{"formula": "L12 PtNi3", "sg": "Pm-3m", "xc": "LDA", "density of states N(E) averaged over approximately E_F ± 0.4 eV [states/eV per atom]": 1.589, "near-E_F spin polarization [%]": -39.17, "largest local magnetic moment (spin contribution) [μB]": 0.605, "MAE (positive for easy axis) [meV/atom]": 0.000, "MAE density (easy axis if positive) [MJ/m³]": 0.000, "orbital contribution to the magnetic moment of the most magnetic element [μB]": 0.018}
{"formula": "Rh₂MoTa", "sg": "#123", "case": "superlattice with 1/1 periodicity", "xc": "M11-L", "density of states N(E) averaged over approximately E_F ± 0.4 eV [states/eV per atom]": 0.737}
{"formula": "GaCoFeGe", "sg": "#123", "case": "superlattice with 2/2 periodicity", "xc": "BEEF-vdW", "density of states N(E) averaged over approximately E_F ± 0.4 eV [states/eV per atom]": 0.620, "near-E_F spin polarization [%]": 8.79, "largest local magnetic moment (spin contribution) [μB]": 0.460}
{"formula": "Ag₃Cu₃Ti₂", "sg": "#25", "case": "superlattice with 1/1 periodicity", "xc": "r2SCAN", "density of states N(E) averaged over approximately E_F ± 0.4 eV [states/eV per atom]": 0.626}